At the DFT-r2SCAN level, a Zn atom (bonded to 4 O; 3.73 Å from the defect) at an O vacancy (charge +2; the missing O was bonded to 1 In and 3 Zn; nearest metals In at 2.1 Å, Zn at 2.3 Å, Zn at 2.7 Å, Zn at 3.1 Å and Zn at 3.2 Å) in amorphous indium zinc oxide with an atomic In:Zn ratio of 1:3 (remark: not checked against measurements; a learned potential made the glass; without the cell's charged background, about 0.2 eV higher per unit of positive charge; with the core hole its sign may differ) shows a Zn 1s XPS binding energy shift (initial-state approximation) referenced to the mean of all Zn sites in the defect-free film of 0.06 eV and an initial-state ΔBE(Zn 1s) vs. the same atom without the defect of 0.05 eV.
At the ωB97X-D3(BJ) level, gaseous S(OH)(OEt)⁺ (doublet, cation of: ethoxo(hydroxo)sulfur) shows a zero-point vibrational energy (ZPVE) of 2.333 eV.
At the DFT-HSE06 level, O-vacancy defect near the interface of an amorphous SiO2 film on amorphous InGaZnO4 (1.2 Å from interface 2 in a-InGaZnO4, coordinated by 3 In) (remark: one site in one model; a metastable level; the glass itself may hold the carrier; includes a wider rearrangement of the stack; not converged with the cell's size; a lower structure may be missing; this method missed its lab check) shows a Fermi level above the amorphous InGaZnO4 VBM at which charge states +2 and +1 have equal formation energy of 2.47 eV, a CTL (+2/+1) depth below the a-InGaZnO4 CBM of 0.15 eV, a Fermi level above the amorphous SiO2 VBM at which charge states +2 and +1 have equal formation energy of 3.63 eV and a CTL (+2/+1) depth below the a-SiO2 CBM of 3.84 eV.
At the r2SCAN+rVV10 level, wurtzite GaN alloyed with Sc at 25% of the cation sites ((0001) film, +1% biaxial strain, Ga36Sc12N48 SQS cell, homogeneous polarization switching via the h-BN-like structure) (remark: not checked against measurements) shows a polarization switching barrier of 331.1 meV per formula unit and an energy offset of the reversed-polarization state from the starting state, without dopant migration of 2.4 meV per formula unit.
According to r2SCAN-D4//ωB97X-D3(BJ), the gas-phase dissociative electron attachment e⁻ + CH3CF=CH2 → CH2=CF⁻ + CH3 (parent molecule: 2-fluoropropene) (remark: not checked against measurements) has a 0 K thermochemical threshold energy of 2.92 eV.
At the PBEsol ΔSCF on r2SCAN+rVV10 geometries level, a surface Ta atom (bonded to H and 5 N; 0.5 Å below the adsorbate-free surface's top heavy atom) beside reacted HF (split into F (on Ta) and H (on Ta)) on distorted cubic TaN(100) without adsorbates (0.65 nm⁻² coverage) (remark: its lab check passed, but had no case like this; the thin slab distorts; the surface is metastable, as it has a lower form; the slab is probably too thin, so it may be 0.4 eV off; its calibration, in a metal, may not carry over; other products may be lower) shows a Ta 4f7/2 core-level binding energy relative to EF (calibrated against one experimental peak) of 23.53 eV.
At the LDA on r2SCAN geometries level, the (110) antiphase boundary in intermetallic CoAl [Pm-3m] (fault vector 1/2[1-11], after lateral relaxation from the ideal structure, 3% tensile strain normal to the plane, including work against the constant stress) (remark: the same calculation in r2SCAN missed its lab check) shows a planar fault energy of 937 mJ/m².
At the rev-vdW-DF2 level, an adlayer of hfac on Cu(111) (1.41 nm² cell, hfac: hexafluoroacetylacetonate) shows a work function at a coverage of 0.7 per nm² of 4.94 eV, an average QTAIM (Bader) charge per adsorbate at 0.7 nm⁻² of -0.90 e, a work function at a coverage of 2.1 per nm² of 5.23 eV, an average QTAIM (Bader) charge per adsorbate at 2.1 nm⁻² of -0.81 e, a work function at a coverage of 2.8 per nm² of 5.16 eV and an average QTAIM (Bader) charge per adsorbate at 2.8 nm⁻² of -0.80 e.
At the scalar-relativistic r2SCAN level, the isolated neutral Cl–Tc diatomic system (lowest-energy spin-unrestricted solution found) shows a spin-squared expectation value ⟨S²⟩ at 1.2 Å of 0.00, a spin-squared expectation value ⟨S²⟩ at 1.3 Å of 6.01, a spin-squared expectation value ⟨S²⟩ at 1.4 Å of 6.01, a spin-squared expectation value ⟨S²⟩ at 1.5 Å of 6.02, a spin-squared expectation value ⟨S²⟩ at 1.6 Å of 6.02 and a spin-squared expectation value ⟨S²⟩ at 1.8 Å of 6.02.
According to r2SCAN + Boltzmann transport with electron-phonon scattering, intermetallic BaAg2 [P6/mmm] (remark: this method missed its lab check) has a ρph along the a axis at 295 K of 11.8 micro-ohm cm, an electron-phonon resistivity at 295 K along [001] of 21.6 micro-ohm cm, an electron-phonon resistivity ρe-ph at 295 K (inverse of the orientationally averaged conductivity) of 13.9 micro-ohm cm and an EMFP at 295 K (ρλ product / phonon-limited resistivity) of 16.3 nm.
According to RPBE//rev-vdW-DF2, CH3C(CH2)N(ads) on NiAl(110) with Al/Ni termination (remark: the same calculation in rev-vdW-DF2 missed its lab check) has a ΔEf (vs. CH4(g), NH3(g), H2(g)) of 4.17 eV.
At the DFT-r2SCAN level, Li on Zn's site next to a vacancy of Zn in wurtzite ZnO [P63mc] (in its lowest form at each charge) (remark: not checked against measurements) shows a relaxation volume ΔV_rel of the -1 charge state, Fermi energy at the valence band edge of -4.1 Å^3, a relaxation volume (charge state -1, electron reservoir at the CBM) of -5.8 Å^3, a dE_f/dε_∥ ((001) biaxial strain, tension positive, charge state -1, EF = E_VBM) of 47 meV/%, a dE_f/dε for uniaxial stress ∥ [100] (ε > 0 in tension, q = -1, EF = E_VBM, min. over orientations) of 8 meV/% and a max. dE_f/dε over orientations (uniaxial stress ∥ [100], tensile ε > 0, q = -1, EF = E_VBM) of 21 meV/%.
According to transition-state theory on r2SCAN+rVV10, MoO2Br2 adsorbed on a full inhibitor layer of aniline (bound by aniline + OH* → C6H6N* + H2O; 4.5 per nm²), less one molecule per cell, on amorphous Al2O3 surface with an OH density of 7.2 nm⁻² (cell footprint 1.11 nm², gas pressure set to 10 Pa) (remark: not checked against measurements; one patch of a glass that a learned potential made; the slab has a lower form; with estimated vibrations) has a log10 of the equilibrium fractional coverage of the molecular (non-dissociated) precursor state at 400 °C, ignoring its reactions of -8.4.
According to r2SCAN with semicore states, an O atom (bonded to 2 In and 1 Ga at 1.87 to 2.07 Å) in amorphous multicomponent oxide with In, Ga and Zn cations in a mole ratio of 1:3:2 (melt-quench model no. 7, without defects) (remark: such values missed their lab check; a learned potential made the glass) has a ¹⁷O QCC (C_Q) of 5.27 MHz.
At the DFT-HSE06 level, a Fe-on-Ga substitution (FeGa) in beta-Ga2O3 [C2/m] (charge +1, spin 2, on the Ga site with 6 O at a mean 2.00 Å, about C1 symmetry, nucleus: O with 1 Fe at 1.84 Å and 2 Ga at 1.90 to 2.06 Å, 1.84 Å from the atom with the most spin) (remark: the ground state is unsure) shows a ¹⁷O Fermi contact term of -7.11 MHz, an anisotropic ¹⁷O hyperfine coupling constant b (A∥ = a + 2b) of 4.27 MHz, a ¹⁷O quadrupole coupling constant of 5.99 MHz, an asymmetry of the EFG tensor of 0.88, a net spin within the atom's Voronoi cell of 0.035 electrons and a PAW-sphere s spin population of the atom of 0.003 electrons.
According to r2SCAN + one-dimensional multiphonon theory with HSE06 coupling, a Si-on-N antisite paired with the N vacancy (SiN–VN) in β-Si3N4 (at N sites with 3 Si neighbors (average 1.74 Å) and 3 Si neighbors (average 1.74 Å), spin moment 1 μB in the -1 charge state and 0 μB in the -2 charge state) (remark: one charge is never the lowest (negative U); from an extrapolated curve; other routes probably dominate; such values missed their lab check badly, and real capture can be far faster) has a direct MPE hole capture cross section at 300 K (initial charge -2) of 6.4e-24 cm².